First-principles data

## oxygen vacancy (V_O) in amorphous indium gallium zinc oxide with In:Ga:Zn = 1:2:1
DD-PBE0 results
remark: a learned potential made the glass; not checked against measurements
SD of the (+2/0) CTL over sites, with any downhill hop taken in both charge states: 0.31 eV

## the reaction Ru(C2H5)Cp(CO)2* → Ru(C2H5)(CO)2* + (Cp)* on Ru(0001) precovered with 5.0 C2H5 per nm², 1.59 nm² cell
r²SCAN+rVV10//rev-vdW-DF2 results
remark: the same calculation in rev-vdW-DF2 missed its lab check on clean surfaces' barriers; the layer rearranges into a higher form than its reference, and a lower one may exist; the search may have missed a lower arrangement of the layer; only an estimate, as no saddle converged; it binds differently on the clean surface; the clean surface's value is doubtful
change in apparent activation energy relative to the clean surface, both measured from the gas phase: 3.25 eV